formula  space group  case  functional  remark  result  experiment
trigonal Au3Cu5Sb8  P-3m1  biaxially strained by +2% in the (0001) plane, cell otherwise fixed  r²SCAN  -  DOS within ~0.4 eV of EF 0.428 states/eV per atom; E_strain 9.977 meV/atom; mean biaxial stress (tension positive) 3.783 GPa  -
hexagonal TaCrN2  P-6m2  at 6 GPa  MACE-MPA-0 (machine-learned potential)  -  volume 9.8 Å³/atom  -
Mo2SeS3  -  freestanding sheet, +1.6% uniaxial strain along the shortest lattice vector, other dimensions fixed  GGA-PBEsol  doubtful  direction-averaged hole mass mh (harmonic mean) 0.573 m_e  -
delta-TiN  -  (110) in-plane biaxial strain of +1.5%  GGA-PBE  -  crystallographic density Dx 5.245 g/cm3; nearest-neighbor distance averaged over all atoms 2.131 Å; minimum first-shell distance around N 2.131 Å; maximum first-shell bond length around nitrogen 2.156 Å; lattice strain Δd/d0 of the (110) planes -0.869 %  unstrained TiN (Fm-3m): density = 5.43 g/cm³ (theoretical density)